DFT results

| formula | space group | system | method | remark | phononic thermal conductivity at 300 K with 1 × 10²¹ defects per cubic centimetre [W/(m·K)] |
|---|---|---|---|---|---|
| 3C-silicon carbide | F-43m | Zn interstitial (Zn$_{\mathrm{i}}$), defects of charge +2, ignoring scattering from mobile carriers | HSE06 (partly with r2SCAN force constants) + T-matrix and Boltzmann transport | the same calculation in r2SCAN missed its lab check on dopants that give free carriers; the defect's scattering is probably a little low; may not be converged in the phonon mesh; rough, as it's largely extrapolated to long waves | 78.9 |